Simulation summary

With PBE, we obtain for FeNi [P4/mmm, tetragonal] a lattice constant a of 2.475 Å, a lattice constant c of 11.16 Å, a density of 8.350 g/cm³, a mean distance to the nearest neighbour of 2.475 Å and a shortest distance between two atoms of 2.475 Å. When FeNi (tetrataenite, P4/mmm) is measured, the density is 8.275 g/cm³ (calculated from cell).
With PBE, we obtain for the Si_As defect (5-fold site) in As2LaNi2 [P4/nmm, tetragonal] (25% Si) a lattice constant a of 4.246 Å, a lattice constant c of 9.499 Å, a mean distance from the doped site to its 5 nearest neighbours of 2.415 Å and a change in volume per atom of -1.118 %.
Calculations on B substituting for C in C [Ia-3] (1 in 32) with PBEsol yield a lattice constant a of 4.463 Å, a mean distance from the doped site to its 4 nearest neighbours of 1.631 Å and a change in volume per atom of 0.750 %.
With PBE, we obtain for La substituting for Hf (site 2 of 2) in RuHf2NbO8 [Cmm2] (1 in 4) a lattice constant a of 6.800 Å, a lattice constant b of 6.911 Å, a lattice constant c of 6.461 Å, a mean distance from the doped site to its 6 nearest neighbours of 2.351 Å and a change in volume per atom of 4.463 %.
With PBEsol, we obtain for Ti2Co2NiSi4 [P3m1] a lattice constant a of 3.743 Å, a lattice constant c of 10.14 Å, a density of 5.192 g/cm³, a mean distance to the nearest neighbour of 2.335 Å and a shortest distance between two atoms of 2.302 Å.
Calculations on the Mo_Nb defect (site 1 of 3) in As3Nb4P [C2, monoclinic] (1 in 16) with r2SCAN yield a lattice constant a of 4.841 Å, a lattice constant b of 11.64 Å, a lattice constant c of 4.841 Å, a mean distance from the doped site to its 6 nearest neighbours of 2.580 Å and a change in volume per atom of -0.577 %.
With PBE, we obtain for scandium aluminate [R-3, rhombohedral] a lattice constant a of 5.076 Å, a lattice constant c of 13.86 Å, a density of 3.864 g/cm³, a mean distance to the nearest neighbour of 1.936 Å and a shortest distance between two atoms of 1.909 Å. Experimentally, ScAlO3 (perovskite, Pnma) has a density of 4.28 g/cm³.
Calculations on the N_O defect in rutile-type silica (12.5% N) with LDA yield a lattice constant a of 4.182 Å, a lattice constant c of 2.692 Å, a mean distance from the doped site to its 3 nearest neighbours of 1.793 Å and a change in volume per atom of 1.653 %.
Calculations on the Bi_Ge defect in rutile germania (1 in 8) with PBEsol yield a lattice constant a of 4.532 Å, a lattice constant c of 2.969 Å, a mean distance from the doped site to its 6 nearest neighbours of 2.133 Å and a change in volume per atom of 7.817 %.
With r2SCAN, we obtain for the Bi_As defect (site 2 of 3) in Al2AsP [Pm, monoclinic] (1 in 12) a lattice constant a of 6.860 Å, a lattice constant b of 3.962 Å, a lattice constant c of 9.709 Å, a mean distance from the doped site to its 4 nearest neighbours of 2.631 Å and a change in volume per atom of 1.424 %.
With PBEsol, we obtain for the Cd_Cu defect in Ba2ClCuO2 [R-3m, rhombohedral] (1 in 4) a lattice constant a of 4.216 Å, a lattice constant c of 28.84 Å, a mean distance from the doped site to its 2 nearest neighbours of 2.121 Å and a change in volume per atom of 1.823 %.
Calculations on the Pb_Ga defect (site 3 of 3) in Al4Ga3P7 [R3m, rhombohedral] (1 in 9) with r2SCAN yield a lattice constant a of 3.893 Å, a lattice constant c of 66.75 Å, a mean distance from the doped site to its 4 nearest neighbours of 2.667 Å and a change in volume per atom of 2.080 %.
With PBE, we obtain for a (110) film of V (about 11 Å thick) a lattice constant a of 2.998 Å, a lattice constant b of 4.240 Å, a mean distance to the nearest neighbour of 2.527 Å and a height between the outermost atoms of 8.262 Å.
Calculations on C2NbSi [P6_3mc, hexagonal] with PBE yield a lattice constant a of 3.207 Å, a lattice constant c of 11.15 Å, a density of 4.849 g/cm³, a mean distance to the nearest neighbour of 1.967 Å and a shortest distance between two atoms of 1.932 Å.
With r²SCAN+rVV10, we obtain for Bi2GeTe4 [R3m, rhombohedral] a lattice constant a of 4.316 Å and a lattice constant c of 42.47 Å.
Calculations on tin monoxide [Pmn2_1, orthorhombic] with PBE+D3(BJ) yield a lattice constant a of 3.347 Å, a lattice constant b of 5.716 Å and a lattice constant c of 3.882 Å.